In experiments on PbTe (Fm-3m), the electron affinity is 4.6 eV. r²SCAN+rVV10 gives a (111)-oriented rock-salt lead monotelluride surface (top layer a half layer of Te, then Pb, from the bulk band edges) an electron affinity of 4.2 eV.
HSE06 gives Cd on the C site in 4H-carborundum (P6_3mc) (Wyck. 2b, frac. coords. 1/3 2/3 0.44) (remark: further charges may be stable) a zero-phonon line for electron capture in charge state +2 of 1.71 eV, a Franck–Condon shift for electron capture at charge +2 of 0.25 eV, a mean phonon energy ħω for electron capture at q = +2 of 75 meV, a lower bound on the Huang–Rhys factor S for electron capture in charge state +2 of 3.3, a configuration-coordinate crossing-point barrier for electron capture by the +2 charge state of 2.14 eV and an emission peak energy for radiative electron capture in charge state +2 of 1.46 eV.
r²SCAN with HSE06 band edges predicts that the H interstitial in trigonal silver magnesium gallium fluoride (AgMgGaF6) (P-31c) has an ε(1+/1-) − Ev of 3.13 eV and an Ec − ε(1+/1-) of 1.43 eV.
HSE06 predicts that Cl on Se's site next to Cl on Se's site in zinc-blende ZnSe (F-43m) (remark: the host may rearrange around Cl_Se–Cl_Se(0)) has a binding energy of the complex for Fermi level at the conduction band minimum (energy cost of separating the pair) of 0.38 eV and a binding energy of the complex for neutral defects (energy cost of separating the pair) of 0.38 eV.
HSE06 predicts that a Te-on-Cd antisite in tetragonal ordered Mg0.5Cd0.5Te (I-42d) (remark: further charges may be stable) has an ε(2+/1+) − Ev of 0.32 eV, an Ec − ε(2+/1+) of 2.13 eV, an ε(1+/0) − Ev of 0.66 eV, an Ec − ε(1+/0) of 1.79 eV, an ε(0/2-) − Ev of 1.74 eV and an Ec − ε(0/2-) of 0.71 eV.
r²SCAN+rVV10 with HSE06 band edges gives Sn on Bi's site in TlBiTe2 (R-3m) (in the growth that favours it most) a defect formation energy at the valence band maximum (q = 0) of 0.33 eV and a defect formation energy at the valence band maximum (q = -1) of 0.33 eV.
r2SCAN gives the (110) face of tetragonal Y2Cu2In intermetallic (P4/mbm) (top layer Cu, then Y2Cu2) a work function Φ of 4.1 eV.
r2SCAN gives a neutral N vacancy in monoclinic ordered In0.125Al0.875N (Cm) (Wyckoff position 4b (0.03, 0.27, 0.19), in the N-rich limit) a formation energy of 4.5 eV.